Relaxed structures from a DFT study of Sn substituting for Rh at the Σ3 (112)[1-10] symmetric tilt grain boundary in CsCl-type RhAl

They can include metastable forms and reference structures, such as a clean host or a free molecule. Learned potentials proposed many of the starting structures, and made any amorphous part.

A periodic cell (Al96Rh95Sn), relaxed in r2SCAN with the first 24 atoms held:
192
Lattice="8.4246 5.159 0 -8.4246 5.159 0 0 0 29.5467" pbc="T T T"
Rh -2.107 2.631 0
Rh 2.106 2.631 0
Al -6.319 5.204 0
Al -2.106 5.204 0
Al 2.106 5.204 0
Al 6.318 5.204 0
Rh -2.106 7.79 0
Rh 2.106 7.79 0
Al 0 1.769 1.339
Al -4.212 6.928 1.339
Al 0 6.928 1.339
Al 4.212 6.928 1.339
Rh -4.213 4.329 1.374
Rh 0 4.329 1.374
Rh 4.213 4.329 1.374
Rh 0 9.488 1.374
Al 0 1.769 28.207
Rh -4.213 4.329 28.173
Rh 0 4.329 28.173
Rh 4.213 4.329 28.173
Al -4.212 6.928 28.207
Al 0 6.928 28.207
Al 4.212 6.928 28.207
Rh 0 9.488 28.173
Al -2.105 3.459 2.476
Al 2.107 3.459 2.477
Rh -6.318 6.053 2.507
Rh -2.105 6.053 2.507
Rh 2.107 6.052 2.507
Rh 6.319 6.052 2.507
Al -2.105 8.618 2.478
Al 2.106 8.618 2.477
Al 0.001 0.017 3.722
Al -4.211 5.177 3.722
Al 0.003 5.176 3.722
Al 4.215 5.175 3.723
Rh -4.211 2.589 3.766
Rh 0.002 2.59 3.771
Rh 4.214 2.59 3.771
Rh 0.001 7.748 3.771
Al -2.104 1.724 4.936
Al 2.11 1.726 4.939
Rh -6.317 4.31 4.947
Rh -2.102 4.309 4.946
Al -2.104 6.885 4.939
Al 2.109 6.884 4.937
Rh 2.109 4.308 4.95
Rh 6.321 4.308 4.951
Al -4.208 3.441 6.148
Rh 0.003 0.861 6.168
Al 0.004 3.446 6.167
Al 4.216 3.445 6.168
Rh -4.208 6.02 6.168
Rh 0.004 6.019 6.168
Rh 4.216 6.016 6.167
Al 0.003 8.605 6.167
Rh -2.1 2.577 7.375
Rh 2.112 2.581 7.383
Al -6.317 5.16 7.369
Al -2.097 5.16 7.369
Al 2.111 5.158 7.379
Al 6.324 5.158 7.378
Rh -2.102 7.739 7.384
Rh 2.111 7.736 7.374
Rh -4.206 4.286 8.549
Al 0.003 1.714 8.584
Rh 0.003 4.303 8.588
Rh 4.218 4.288 8.601
Al -4.207 6.878 8.598
Al 0.009 6.873 8.584
Al 4.219 6.863 8.581
Rh 0.009 9.461 8.588
Al -2.108 3.44 9.815
Al 2.116 3.435 9.823
Rh -6.308 6.009 9.808
Rh -2.103 6.01 9.808
Rh 2.116 6.008 9.81
Rh 6.322 6.008 9.81
Al -2.102 8.594 9.824
Al 2.123 8.599 9.813
Al -4.204 5.102 10.912
Rh -0.025 2.59 10.973
Al -8.408 5.149 11.037
Al -0.001 5.149 11.038
Al 4.22 5.136 11.025
Rh 0.042 7.75 10.973
Rh 4.22 7.729 10.979
Rh -4.205 7.684 11.081
Al 1.991 1.758 12.22
Al -1.974 6.916 12.221
Al -2.093 1.712 12.283
Rh -6.245 4.313 12.294
Rh -2.163 4.31 12.294
Rh 2.099 4.273 12.256
Rh 6.342 4.272 12.257
Al 2.11 6.871 12.284
Rh 0.001 0.842 13.386
Al -4.202 3.223 13.426
Al -0.012 3.403 13.428
Al 4.22 3.556 13.447
Rh 0.016 6 13.386
Rh 4.221 5.979 13.378
Al 0.03 8.562 13.429
Sn -4.204 5.993 13.551
Rh -2.096 2.545 14.787
Rh 2.104 2.557 14.772
Al 2.106 5.132 14.787
Al 6.337 5.131 14.787
Rh -2.081 7.715 14.773
Rh 2.122 7.706 14.787
Al -6.507 5.081 14.867
Al -1.9 5.08 14.867
Al -4.202 3.411 16.116
Al 0.023 3.396 16.139
Al 4.221 3.414 16.137
Rh -4.204 6.002 16.149
Al -0.003 8.554 16.14
Rh -0.026 0.855 16.186
Rh 0.043 6.014 16.186
Rh 4.221 6.002 16.155
Al -2.118 1.717 17.279
Al 2.108 1.715 17.265
Rh -6.31 4.283 17.306
Rh -2.099 4.284 17.306
Rh 2.119 4.277 17.306
Rh 6.323 4.276 17.306
Al -2.092 6.874 17.264
Al 2.135 6.876 17.279
Al -4.205 5.154 18.524
Al 0.013 5.156 18.526
Al 4.22 5.159 18.514
Al 0.003 10.315 18.526
Rh -4.205 2.588 18.564
Rh 0.004 2.585 18.567
Rh -4.205 7.733 18.554
Rh 0.012 7.743 18.568
Al -2.098 3.444 19.74
Al 2.114 3.443 19.732
Rh -6.312 6.02 19.742
Rh -2.099 6.02 19.742
Rh 2.116 6.021 19.747
Rh 6.322 6.021 19.746
Al -2.1 8.602 19.732
Al 2.112 8.604 19.74
Al 0.005 1.722 20.963
Rh -4.206 4.309 20.965
Rh 0.006 4.309 20.964
Rh 4.218 4.306 20.957
Al -4.207 6.882 20.96
Al 0.006 6.881 20.963
Al 4.218 6.882 20.962
Rh 0.005 9.467 20.964
Rh -2.102 2.588 22.174
Rh 2.111 2.588 22.171
Al -6.314 5.168 22.173
Al -2.101 5.168 22.173
Al 2.112 5.167 22.172
Al 6.322 5.166 22.172
Rh -2.102 7.747 22.171
Rh 2.111 7.747 22.174
Rh 0.003 0.867 23.38
Al -4.209 3.453 23.384
Al 0.004 3.453 23.383
Al 4.216 3.453 23.381
Rh -4.209 6.026 23.379
Rh 0.005 6.025 23.38
Rh 4.216 6.024 23.378
Al 0.003 8.612 23.382
Al -2.104 1.73 24.61
Al 2.109 1.73 24.609
Rh -6.316 4.315 24.6
Rh -2.103 4.315 24.6
Rh 2.109 4.314 24.599
Rh 6.321 4.314 24.599
Al -2.104 6.889 24.609
Al 2.109 6.889 24.61
Al 0.002 0.021 25.825
Rh -4.211 2.593 25.776
Rh 0.002 2.594 25.776
Rh 4.214 2.594 25.776
Al -4.211 5.179 25.825
Al 0.002 5.179 25.825
Al 4.215 5.179 25.824
Rh 0.002 7.753 25.776
Rh -6.318 6.055 27.04
Rh -2.105 6.055 27.04
Rh 2.107 6.054 27.04
Rh 6.32 6.055 27.04
Al -2.106 3.461 27.07
Al 2.107 3.461 27.07
Al -2.105 8.62 27.069
Al 2.107 8.62 27.07

A periodic cell (Al96Rh95Sn), relaxed in r2SCAN with the first 24 atoms held:
192
Lattice="8.4246 5.159 0 -8.4246 5.159 0 0 0 29.5467" pbc="T T T"
Rh -2.107 2.631 0
Rh 2.106 2.631 0
Al -6.319 5.204 0
Al -2.106 5.204 0
Al 2.106 5.204 0
Al 6.318 5.204 0
Rh -2.106 7.79 0
Rh 2.106 7.79 0
Al 0 1.769 1.339
Al -4.212 6.928 1.339
Al 0 6.928 1.339
Al 4.212 6.928 1.339
Rh -4.213 4.329 1.374
Rh 0 4.329 1.374
Rh 4.213 4.329 1.374
Rh 0 9.488 1.374
Al 0 1.769 28.207
Rh -4.213 4.329 28.173
Rh 0 4.329 28.173
Rh 4.213 4.329 28.173
Al -4.212 6.928 28.207
Al 0 6.928 28.207
Al 4.212 6.928 28.207
Rh 0 9.488 28.173
Al -2.106 3.459 2.471
Al 2.107 3.46 2.474
Rh -6.318 6.053 2.503
Rh -2.105 6.054 2.501
Rh 2.107 6.053 2.504
Rh 6.319 6.054 2.503
Al -2.106 8.619 2.474
Al 2.107 8.619 2.474
Al 0.001 0.018 3.719
Al -4.212 5.178 3.717
Al 0.002 5.178 3.717
Al 4.214 5.178 3.719
Rh -4.211 2.59 3.766
Rh 0.001 2.591 3.766
Rh 4.213 2.592 3.766
Rh 0.002 7.751 3.766
Al -2.104 1.727 4.931
Al 2.107 1.728 4.931
Rh -6.316 4.311 4.942
Rh -2.104 4.312 4.932
Rh 2.108 4.311 4.942
Rh 6.32 4.313 4.94
Al -2.104 6.888 4.928
Al 2.109 6.886 4.931
Rh 0.003 0.861 6.162
Al -4.209 3.447 6.155
Al 0.003 3.447 6.155
Al 4.215 3.45 6.158
Rh -4.212 6.021 6.158
Rh 0.005 6.021 6.157
Rh 4.215 6.02 6.163
Al 0.003 8.609 6.158
Al -2.102 5.152 7.337
Rh -2.103 2.584 7.359
Rh 2.109 2.583 7.366
Al -6.315 5.162 7.369
Al 2.111 5.162 7.369
Al 6.322 5.161 7.365
Rh -2.102 7.744 7.359
Rh 2.111 7.742 7.366
Al 0.005 1.716 8.579
Rh -4.209 4.297 8.57
Rh 0.006 4.297 8.57
Rh 4.215 4.303 8.58
Al -4.215 6.877 8.568
Al 0.012 6.877 8.568
Al 4.217 6.875 8.579
Rh 0.005 9.462 8.58
Rh -2.101 5.994 9.733
Al -2.101 3.424 9.8
Al 2.103 3.439 9.803
Rh -6.312 6.015 9.799
Rh 2.109 6.016 9.799
Rh 6.323 6.014 9.788
Al -2.101 8.608 9.798
Al 2.12 8.598 9.802
Rh 0.002 2.569 10.981
Rh 4.215 2.582 10.965
Al -4.194 5.147 11.009
Al -0.006 5.147 11.009
Al 4.225 5.152 11.026
Rh 0.01 7.742 10.965
Rh 4.222 7.728 10.981
Al -0.001 10.311 11.025
Al -2.1 6.811 12.064
Rh -2.1 4.24 12.24
Rh -6.261 4.292 12.229
Rh 2.063 4.292 12.228
Al -2.1 1.669 12.268
Al 2.116 1.705 12.284
Rh 6.325 4.213 12.289
Al 2.109 6.863 12.285
Rh 0.014 0.817 13.383
Al -4.202 3.39 13.42
Al 0.005 3.39 13.419
Al 4.08 3.456 13.355
Rh -4.126 6.047 13.357
Rh -0.074 6.048 13.356
Rh 4.212 5.977 13.385
Al 0.145 8.615 13.353
Rh -2.095 2.489 14.773
Rh 2.099 2.59 14.773
Al -2.098 4.885 14.773
Al -6.239 5.174 14.773
Al 2.038 5.175 14.773
Al 6.325 5.179 14.774
Sn -2.101 7.524 14.773
Rh 2.132 7.75 14.773
Al -4.202 3.391 16.127
Al 0.004 3.391 16.127
Rh 0.013 0.819 16.164
Al 4.08 3.458 16.192
Rh -4.127 6.049 16.189
Rh 4.211 5.98 16.162
Rh -0.076 6.051 16.189
Al 0.145 8.617 16.193
Al -2.1 1.67 17.279
Al 2.116 1.706 17.262
Rh -2.101 4.242 17.306
Rh 6.324 4.215 17.258
Rh -6.262 4.293 17.318
Rh 2.062 4.294 17.318
Al 2.109 6.864 17.262
Al -2.101 6.812 17.483
Al -4.194 5.149 18.537
Al -0.007 5.148 18.537
Al 4.224 5.153 18.521
Al -0.002 10.312 18.521
Rh 0.002 2.571 18.565
Rh 4.214 2.583 18.581
Rh 0.009 7.743 18.581
Rh 4.222 7.729 18.566
Al -2.101 3.425 19.747
Al 2.103 3.44 19.744
Rh -6.312 6.016 19.747
Rh 2.109 6.017 19.747
Al -2.101 8.609 19.749
Al 2.12 8.599 19.744
Rh -2.101 5.996 19.813
Rh 6.323 6.016 19.759
Al 0.004 1.717 20.968
Rh -4.21 4.299 20.976
Rh 0.006 4.298 20.976
Rh 4.215 4.304 20.966
Al -4.216 6.878 20.979
Al 0.012 6.878 20.979
Al 4.216 6.876 20.967
Rh 0.005 9.462 20.966
Rh -2.103 2.585 22.188
Rh 2.108 2.583 22.18
Al -6.316 5.163 22.177
Al -2.103 5.153 22.209
Al 2.11 5.163 22.177
Al 6.322 5.162 22.181
Rh -2.103 7.744 22.188
Rh 2.11 7.742 22.18
Rh 0.003 0.861 23.384
Al -4.21 3.448 23.391
Al 0.002 3.448 23.391
Al 4.215 3.451 23.388
Rh -4.212 6.022 23.389
Rh 0.005 6.022 23.389
Rh 4.215 6.02 23.384
Al 0.003 8.61 23.388
Al -2.104 1.727 24.616
Al 2.107 1.727 24.616
Rh -6.317 4.311 24.604
Rh -2.105 4.313 24.615
Rh 2.108 4.311 24.604
Rh 6.32 4.313 24.607
Al -2.104 6.888 24.619
Al 2.109 6.887 24.616
Al 0.002 0.019 25.828
Rh -4.212 2.591 25.781
Rh 0.001 2.591 25.78
Rh 4.213 2.592 25.78
Al -4.212 5.178 25.83
Al 0.002 5.178 25.83
Al 4.214 5.178 25.828
Rh 0.001 7.751 25.78
Rh -6.318 6.053 27.042
Rh -2.106 6.055 27.045
Rh 2.107 6.053 27.042
Rh 6.319 6.054 27.043
Al -2.105 3.46 27.076
Al 2.107 3.46 27.072
Al -2.106 8.62 27.073
Al 2.107 8.619 27.072

A periodic cell (Al96Rh95Sn), relaxed in r2SCAN with the first 24 atoms held:
192
Lattice="8.4246 5.159 0 -8.4246 5.159 0 0 0 29.5467" pbc="T T T"
Rh -2.107 2.631 0
Rh 2.106 2.631 0
Al -6.319 5.204 0
Al -2.106 5.204 0
Al 2.106 5.204 0
Al 6.318 5.204 0
Rh -2.106 7.79 0
Rh 2.106 7.79 0
Al 0 1.769 1.339
Al -4.212 6.928 1.339
Al 0 6.928 1.339
Al 4.212 6.928 1.339
Rh -4.213 4.329 1.374
Rh 0 4.329 1.374
Rh 4.213 4.329 1.374
Rh 0 9.488 1.374
Al 0 1.769 28.207
Rh -4.213 4.329 28.173
Rh 0 4.329 28.173
Rh 4.213 4.329 28.173
Al -4.212 6.928 28.207
Al 0 6.928 28.207
Al 4.212 6.928 28.207
Rh 0 9.488 28.173
Al -2.106 3.46 2.475
Al 2.106 3.459 2.476
Rh -6.318 6.052 2.505
Rh -2.106 6.054 2.5
Rh 2.107 6.053 2.505
Rh 6.319 6.053 2.505
Al -2.106 8.619 2.475
Al 2.107 8.618 2.475
Al 0.001 0.017 3.721
Al -4.211 5.176 3.72
Al 0.001 5.176 3.72
Al 4.214 5.176 3.721
Rh -4.213 2.589 3.769
Rh 0.002 2.588 3.769
Rh 4.212 2.59 3.768
Rh 0.002 7.749 3.767
Al -2.104 1.726 4.932
Al 2.108 1.724 4.936
Rh -6.317 4.308 4.944
Rh -2.104 4.314 4.935
Rh 2.107 4.308 4.945
Rh 6.32 4.309 4.943
Al -2.105 6.88 4.924
Al 2.108 6.883 4.936
Rh 0.003 0.857 6.167
Al -4.211 3.447 6.161
Al 0.003 3.447 6.161
Al 4.212 3.443 6.159
Rh -4.211 6.016 6.164
Rh 0.004 6.016 6.165
Rh 4.214 6.016 6.166
Al 0.005 8.602 6.16
Rh -2.103 7.725 7.347
Rh -2.104 2.591 7.353
Rh 2.11 2.576 7.375
Al -6.314 5.153 7.371
Al -2.103 5.155 7.37
Al 2.109 5.154 7.371
Al 6.321 5.164 7.369
Rh 2.108 7.736 7.375
Al -0.003 1.714 8.58
Rh -4.207 4.295 8.586
Rh 0.002 4.294 8.586
Rh 4.22 4.288 8.58
Al -4.202 6.87 8.591
Al -0.002 6.87 8.591
Al 4.222 6.872 8.58
Rh -0.001 9.447 8.582
Al -2.101 8.565 9.728
Al -2.101 3.427 9.803
Al 2.117 3.422 9.818
Rh -6.296 6.007 9.788
Rh -2.102 6.005 9.812
Rh 2.092 6.006 9.788
Rh 6.323 6.002 9.801
Al 2.105 8.581 9.819
Rh 0.009 2.564 10.988
Al -4.215 5.137 11.034
Al 0.012 5.136 11.034
Al -8.327 5.174 10.973
Al 4.123 5.175 10.972
Rh -4.181 7.739 11.019
Rh -0.02 7.736 11.018
Rh 4.213 7.723 10.987
Al 2.095 1.671 12.301
Al -2.102 1.82 12.271
Rh -6.313 4.241 12.258
Rh 2.109 4.24 12.258
Rh -2.101 4.255 12.257
Al -2.1 6.72 12.307
Al 2.128 6.83 12.301
Sn 6.323 4.274 12.402
Rh -0.037 0.777 13.378
Al -4.213 3.354 13.447
Al 0.01 3.355 13.447
Rh -4.221 5.947 13.401
Rh 0.02 5.947 13.402
Rh 4.259 5.935 13.377
Al 4.067 3.284 13.53
Al 0.156 8.444 13.528
Rh -2.098 2.542 14.786
Rh 2.081 2.521 14.825
Al -6.319 5.109 14.794
Al -2.1 5.116 14.794
Al 2.119 5.109 14.793
Rh -2.096 7.701 14.799
Rh 2.146 7.68 14.824
Al 6.324 5.167 15.004
Al -4.201 3.401 16.133
Al 0 3.399 16.133
Rh 0.014 0.829 16.181
Al 4.22 3.397 16.163
Rh -4.204 5.997 16.171
Rh 0.003 5.996 16.171
Rh 4.209 5.99 16.181
Al 0.003 8.555 16.162
Al -2.101 1.71 17.292
Al 2.116 1.699 17.288
Rh -6.31 4.265 17.314
Rh -2.101 4.264 17.302
Rh 2.107 4.266 17.313
Rh 6.322 4.257 17.349
Al -2.101 6.851 17.283
Al 2.105 6.858 17.289
Al -4.208 5.145 18.52
Al 0.004 5.145 18.52
Al 4.209 5.147 18.533
Al 0.011 10.306 18.532
Rh 0.004 2.572 18.572
Rh -4.207 7.728 18.58
Rh 0.003 7.728 18.58
Rh 4.218 7.731 18.572
Al -2.102 3.434 19.739
Al 2.109 3.435 19.742
Al 2.111 8.594 19.741
Rh -6.314 6.01 19.753
Rh -2.103 6.005 19.751
Rh 2.109 6.01 19.753
Rh 6.322 6.009 19.756
Al -2.102 8.587 19.761
Al 0.003 1.715 20.968
Rh -4.209 4.3 20.969
Rh 0.003 4.3 20.969
Rh 4.214 4.3 20.973
Al -4.209 6.871 20.971
Al 0.003 6.871 20.971
Al 4.215 6.874 20.968
Rh 0.004 9.458 20.972
Rh -2.104 2.58 22.178
Rh 2.108 2.58 22.179
Al -6.315 5.159 22.179
Al -2.104 5.157 22.178
Al 2.108 5.159 22.179
Al 6.321 5.16 22.18
Rh -2.103 7.737 22.182
Rh 2.109 7.739 22.179
Rh 0.002 0.86 23.385
Al -4.21 3.447 23.386
Al 0.002 3.447 23.386
Al 4.213 3.447 23.387
Rh -4.21 6.019 23.386
Rh 0.002 6.019 23.386
Rh 4.214 6.019 23.385
Al 0.003 8.606 23.388
Al -2.105 1.726 24.613
Al 2.107 1.726 24.613
Rh -6.317 4.31 24.604
Rh -2.105 4.31 24.603
Rh 2.107 4.31 24.604
Rh 6.32 4.31 24.605
Al -2.105 6.884 24.616
Al 2.108 6.885 24.614
Al 0.001 0.018 25.827
Rh -4.211 2.59 25.779
Rh 0 2.591 25.779
Rh 4.213 2.591 25.779
Al -4.211 5.176 25.828
Al 0.001 5.176 25.827
Al 4.213 5.176 25.827
Rh 0.001 7.75 25.779
Rh -6.318 6.054 27.042
Rh -2.105 6.053 27.042
Rh 2.107 6.053 27.042
Rh 6.319 6.053 27.042
Al -2.106 3.46 27.072
Al 2.107 3.46 27.071
Al -2.106 8.619 27.072
Al 2.107 8.619 27.072

A slab (Al96Rh95Sn), relaxed in r2SCAN with the first 24 atoms held:
192
Lattice="8.4246 5.159 0 -8.4246 5.159 0 0 0 41.01" pbc="T T F"
Rh -4.213 4.344 18.525
Rh 0 4.344 18.525
Rh 4.213 4.344 18.525
Rh 0 9.503 18.525
Al 0 1.785 18.557
Al -4.212 6.944 18.557
Al 0 6.944 18.557
Al 4.212 6.944 18.557
Rh -2.107 2.648 19.896
Rh 2.106 2.648 19.896
Al -6.319 5.22 19.896
Al -2.106 5.22 19.896
Al 2.106 5.22 19.896
Al 6.318 5.22 19.896
Rh -2.106 7.807 19.896
Rh 2.106 7.807 19.896
Al 0 1.784 21.236
Al -4.212 6.943 21.236
Al 0 6.943 21.236
Al 4.212 6.943 21.236
Rh -4.213 4.344 21.27
Rh 0 4.344 21.27
Rh 4.213 4.344 21.27
Rh 0 9.503 21.27
Al 0 3.407 6.515
Al -0.017 8.567 6.515
Rh -0.028 0.82 6.604
Al 4.205 3.451 6.59
Al -4.22 3.615 6.561
Rh 0.014 5.978 6.604
Rh -4.219 6.066 6.589
Al 2.082 1.661 7.532
Al -2.096 6.82 7.532
Al -2.13 1.636 7.558
Rh -6.326 4.2 7.644
Rh -2.115 4.2 7.645
Al 2.114 6.795 7.559
Rh 2.12 4.231 7.677
Rh 6.29 4.231 7.678
Al 4.205 5.169 8.764
Rh 4.204 7.686 8.848
Rh -0.011 2.557 8.927
Al -0.01 5.142 8.868
Al -4.22 5.166 8.868
Rh -4.22 7.726 8.938
Rh -0.005 7.716 8.927
Al -0.005 10.3 8.868
Al -2.122 3.429 10.037
Al 2.107 8.588 10.037
Al 2.1 3.429 10.052
Rh -6.327 6.01 10.098
Rh -2.112 6.011 10.097
Rh 2.114 6.01 10.097
Rh 6.296 6.01 10.097
Al -2.114 8.588 10.053
Al -0.013 1.712 11.297
Rh -4.219 4.295 11.304
Rh -0.004 4.295 11.306
Rh 4.206 4.297 11.304
Al -4.218 6.874 11.306
Al 0.001 6.871 11.297
Al 4.206 6.877 11.28
Rh -0.009 9.455 11.306
Rh -2.115 2.594 12.515
Rh 2.099 2.589 12.522
Al -6.325 5.166 12.503
Al -2.11 5.166 12.503
Al 2.104 5.165 12.502
Al 6.31 5.165 12.502
Rh -2.11 7.748 12.523
Rh 2.103 7.753 12.516
Rh -0.007 0.869 13.723
Al -4.217 3.457 13.721
Al -0.005 3.456 13.722
Al 4.208 3.459 13.717
Rh -4.217 6.03 13.728
Rh -0.002 6.028 13.723
Rh 4.208 6.031 13.719
Al -0.004 8.614 13.722
Al -2.111 1.739 14.947
Al 2.103 1.739 14.95
Rh -6.322 4.324 14.944
Rh -2.11 4.324 14.944
Rh 2.103 4.324 14.944
Rh 6.315 4.325 14.945
Al -2.109 6.898 14.95
Al 2.104 6.898 14.947
Rh -4.215 2.604 16.123
Rh -0.003 2.604 16.123
Rh 4.21 2.605 16.125
Rh -0.002 7.762 16.123
Al -0.003 0.03 16.169
Al -4.215 5.19 16.171
Al -0.002 5.189 16.169
Al 4.21 5.19 16.168
Al -2.107 3.474 17.414
Al 2.105 3.475 17.413
Rh -6.32 6.067 17.387
Rh -2.107 6.067 17.387
Rh 2.105 6.067 17.387
Rh 6.317 6.067 17.387
Al -2.107 8.634 17.413
Al 2.105 8.633 17.414
Al -2.107 3.476 22.377
Al 2.105 3.476 22.377
Rh -6.32 6.069 22.407
Rh -2.107 6.069 22.407
Rh 2.104 6.069 22.406
Rh 6.317 6.07 22.406
Al -2.107 8.635 22.377
Al 2.105 8.635 22.377
Al -0.003 0.034 23.625
Al -4.215 5.192 23.625
Al -0.003 5.193 23.625
Al 4.21 5.193 23.623
Rh -4.215 2.608 23.671
Rh -0.002 2.608 23.672
Rh 4.21 2.608 23.671
Rh -0.003 7.767 23.671
Al -2.109 1.743 24.841
Al 2.103 1.742 24.841
Al -2.11 6.902 24.841
Al 2.102 6.902 24.841
Rh -6.323 4.326 24.852
Rh -2.11 4.327 24.852
Rh 2.103 4.326 24.851
Rh 6.315 4.327 24.85
Rh -0.005 0.88 26.072
Al -4.217 3.465 26.074
Al -0.004 3.465 26.075
Al 4.208 3.464 26.073
Rh -4.218 6.039 26.071
Rh -0.005 6.039 26.072
Rh 4.207 6.038 26.068
Al -0.006 8.624 26.075
Rh -2.112 2.596 27.281
Rh 2.101 2.595 27.281
Al -6.324 5.176 27.283
Al -2.112 5.177 27.283
Al 2.099 5.176 27.281
Al 6.313 5.176 27.281
Rh -2.113 7.754 27.281
Rh 2.1 7.755 27.281
Al -0.005 1.734 28.511
Rh -4.22 4.318 28.49
Rh -0.007 4.32 28.491
Rh 4.205 4.318 28.487
Al -4.219 6.89 28.511
Al -0.009 6.892 28.511
Al 4.205 6.888 28.499
Rh -0.008 9.479 28.491
Al -2.111 3.442 29.715
Al 2.098 3.44 29.715
Rh -6.327 6.019 29.707
Rh -2.113 6.019 29.708
Rh 2.098 6.022 29.702
Rh 6.311 6.022 29.702
Al -2.114 8.599 29.714
Al 2.096 8.601 29.715
Rh -0.006 2.588 30.907
Rh 4.203 2.585 30.906
Rh -0.012 7.747 30.907
Rh 4.204 7.734 30.898
Al -4.221 5.162 30.968
Al -0.006 5.162 30.973
Al 4.204 5.154 30.961
Al 8.413 5.163 30.973
Rh -6.338 4.274 32.103
Rh -2.105 4.274 32.103
Rh 2.103 4.288 32.096
Rh 6.303 4.289 32.095
Al -2.112 1.703 32.152
Al 2.096 1.712 32.157
Al -2.115 6.872 32.156
Al 2.094 6.861 32.15
Rh -0.006 0.803 33.349
Rh -4.221 5.965 33.346
Rh -0.011 5.962 33.349
Al -4.22 3.429 33.372
Rh 4.203 5.95 33.36
Al 0.003 3.406 33.511
Al 4.204 3.4 33.496
Al -0.02 8.566 33.509
Rh 2.104 2.55 34.428
Rh -2.121 7.708 34.426
Rh -2.134 2.543 34.456
Al -6.307 5.123 34.534
Al -2.137 5.122 34.535
Al 2.072 5.138 34.5
Al 6.336 5.137 34.5
Rh 2.118 7.703 34.454
Sn 4.204 7.511 36.017
